First-principles data

Calculations on a neutral Sb-on-Zr antisite (site 1 of 2) in Zr3Pt4Sb4 [I-42m] (33-atom cell) with DFT (r2SCAN) yield a mean outward shift of the defect site's first shell of neighbours of -0.007 Å and a largest shift of a host atom of 0.129 Å. Calculations on a neutral Ge vacancy in orthorhombic HfGeSiN4 [I2_12_12_1, No. 24] (28-atom host supercell) with DFT (r2SCAN) (remark: doubtful: the cell, or its vacuum, may be too small for this result) yield a mean outward shift of the defect site's first shell of neighbours of 0.418 Å and a largest shift of a host atom of 1.071 Å. With DFT (r2SCAN), we obtain for a neutral Co vacancy in trigonal CoNiCu2 [P3m1, No. 156] (36-atom host supercell) a mean outward shift of the defect site's first shell of neighbours of -0.028 Å and a largest shift of a host atom of 0.044 Å. Calculations on a neutral In vacancy (9-fold site) in Ca3In4Ge2 [P31m] (27-atom cell) with DFT (r2SCAN) yield a mean outward shift of the defect site's first shell of neighbours of -0.197 Å and a largest shift of a host atom of 0.247 Å. Calculations on a neutral Sr vacancy in triclinic BaSr2CrF8 [P-1, No. 2] (36-atom host supercell) with hybrid DFT (HSE06) yield a mean outward shift of the defect site's first shell of neighbours of 0.425 Å and a largest shift of a host atom of 1.558 Å. With DFT-PBEsol, we obtain for neutral antisite Ge on the Cu sublattice in tetragonal CaCoCuGe2 [I-4m2, No. 119] (25-atom host supercell) a mean outward shift of the defect site's first shell of neighbours of 0.105 Å and a largest shift of a host atom of 0.105 Å. Calculations on a neutral In vacancy (site 2 of 2) in tetragonal Ti12PtIn3 [P4/mmm, No. 123] (32-atom host supercell) with DFT (r2SCAN) yield a mean outward shift of the defect site's first shell of neighbours of -0.044 Å and a largest shift of a host atom of 0.103 Å. With DFT (r2SCAN), we obtain for a neutral Ni vacancy in cubic Ni2B (dinickel boride) [Fm-3m, No. 225] (24-atom host supercell) a mean outward shift of the defect site's first shell of neighbours of 0.083 Å and a largest shift of a host atom of 0.138 Å. Calculations on a neutral Hf vacancy in orthorhombic Hf2TaGe6 [C222, No. 21] (36-atom host supercell) with DFT (r2SCAN) yield a mean outward shift of the defect site's first shell of neighbours of -0.053 Å and a largest shift of a host atom of 0.155 Å. With DFT (r2SCAN), we obtain for a neutral Al vacancy (12-fold site) in cubic FeAl2 [Fd-3m, No. 227] (24-atom host supercell) a mean outward shift of the defect site's first shell of neighbours of -0.072 Å and a largest shift of a host atom of 0.162 Å. Calculations on a neutral Zr-on-Nb antisite in Zr3Nb2Ge3 [P63/mcm] (32-atom cell) with DFT (r2SCAN) yield a mean outward shift of the defect site's first shell of neighbours of 0.028 Å and a largest shift of a host atom of 0.034 Å. With DFT (r2SCAN), we obtain for a neutral Sn-on-Pb antisite (site 2 of 5) in Pb5SnS3Se3 [Pm] (24-atom cell) a mean outward shift of the defect site's first shell of neighbours of -0.019 Å and a largest shift of a host atom of 0.098 Å. With DFT (r2SCAN), we obtain for a neutral Ga-on-P antisite (site 1 of 5) in Ga6P5Sb [P3m1] (48-atom cell) a mean outward shift of the defect site's first shell of neighbours of 0.013 Å and a largest shift of a host atom of 0.061 Å. Calculations on a neutral Ge vacancy (5-fold site) in orthorhombic La3Pt4Ge4 [Immm, No. 71] (33-atom host supercell) with DFT (r2SCAN) yield a mean outward shift of the defect site's first shell of neighbours of -0.096 Å and a largest shift of a host atom of 0.334 Å. Calculations on a neutral Al-on-Sc antisite in ScTiAl6 [P4/mmm] (32-atom cell) with DFT (r2SCAN) yield a mean outward shift of the defect site's first shell of neighbours of -0.044 Å and a largest shift of a host atom of 0.064 Å. Calculations on a neutral Au vacancy (14-fold site) in tetragonal CaAu6Ge2 [P4/mmm, No. 123] (36-atom host supercell) with DFT (r2SCAN) yield a mean outward shift of the defect site's first shell of neighbours of -0.039 Å and a largest shift of a host atom of 0.115 Å.